{"formula": "C", "sg": "Fd-3m", "case": "substitutional oxygen paired with substitutional arsenic, q = +1, point group Cs", "xc": "HSE06 at r²SCAN's lattice", "⟨d(O–C)⟩ over 2 C neighbors of the defect O [Å]": 1.410}